harmonic transition-state theory on rev-vdW-DF2 predicts that the reaction CN* → C* + N* on Si-terminated tetragonal WSi2(112) (remark: this method missed its lab check on barriers; a much lower path may exist) has a log₁₀ of the forward rate constant kf (s⁻¹) at 200 °C of -10.2, a log₁₀ of the forward rate constant kf (s⁻¹) at 300 °C of -6.5 and a log₁₀ of the forward rate constant kf (s⁻¹) at 400 °C of -3.9.
r2SCAN predicts that a C interstitial in macedonite (PbTiO3) has a carbon Bader net charge at a total defect charge of +4 of 2.31 e, a carbon Bader net charge at a total defect charge of +2 of 1.11 e, a carbon Bader net charge at a total defect charge of 0 of 0.18 e, a carbon Bader net charge at a total defect charge of -1 of -0.23 e and a carbon Bader net charge at a total defect charge of -2 of -0.60 e.
DD-r2SCAN gives a Nb dopant on a Si site in zinc-blende SiGe (ordered alloy, total magnetic moment 1 μB for q = 0 and 2 μB for q = -1) a (0/1−) thermodynamic transition level above the valence band edge of 0.39 eV and a (0/1−) thermodynamic transition level below the conduction band edge of 0.70 eV.
rev-vdW-DF2 gives Pd_6 on the (101) face of α-cristobalite SiO2, single silanol number 4.9 OH/nm² (lowest-energy geometry found, no chemical reaction with the support) (remark: the same calculation in r2SCAN+rVV10 missed its lab check; may include a change of the surface itself; rests on an intact structure that is metastable against reacting with the surface) an E_3 + E_3 − EN (adsorbed clusters, N the total number of atoms) of 2.82 eV.
HSE06 gives a Be dopant on a Cu site in cuprite Cu2O (remark: this method missed its lab check on levels) a zero-phonon line for hole capture in charge state 0 of 1.66 eV, a Franck–Condon shift for hole capture at charge 0 of 0.25 eV, an average phonon energy for hole capture in charge state 0 of 54 meV, a ΔEb (classical, nonradiative hole capture, q = 0) of 2.00 eV, a luminescence peak if a centre of charge 0 captures a hole radiatively of 1.41 eV and a PL FWHM (300 K, hole capture, initial charge 0) of 0.31 eV.
r2SCAN ΔSCF on r2SCAN+rVV10 geometries gives an N atom (in C2H7InNO; bonded to 2 C and In, and to Ga of the surface) of the adsorbed product of the step O-In(NMe2)2* + H2O → O-In(NMe2)(OH)* + HNMe2 (earlier: In(NMe2)3 monomer binds at O-H and loses NMe2 as HNMe2) on InGaZnO4 (amorphous, 6.9 surface OH per nm²) (at a coverage of 0.86/nm²) (remark: its lab check passed, but had no case like this; one small patch, and a learned potential made the glass; the surface is metastable, as it has a lower form; the product may have lower forms) a N 1s BE (vs. E_vac of the adsorbate-free surface, one-point calibration to experiment) of 403.77 eV.
r2SCAN with semicore states predicts that an In atom (bonded to 5 O at 2.02 to 2.47 Å) in amorphous In2O3 (defect-free, quenched sample 2) (remark: such values missed their lab check, which had only other elements; a learned potential made the glass) has a C_Q(¹¹⁵In) of -419 MHz.
RPBE//r2SCAN+rVV10 gives the reaction Hf* + 4 F* + H(Me2amd)(g) → Hf vacancy + HfF3(Me2amd)(g) + HF(g) (Me2amd = N,N'-dimethylacetamidinate) at a top Hf atom (originally bonded to already come out onto the surface, 6.3 Å from its site, and has 6 F) on fluorinated (-111) surface of monoclinic HfO2 with 18.3 F atoms per nm² (on a reconstructed surface, cell area 1.31 nm²) (remark: r2SCAN+rVV10 missed its lab check on which materials etch; the surface has many rebuilt forms, and lower ones may exist; the surface is metastable, as it has a lower form) a ΔE_overall per atom removed of 1.50 eV.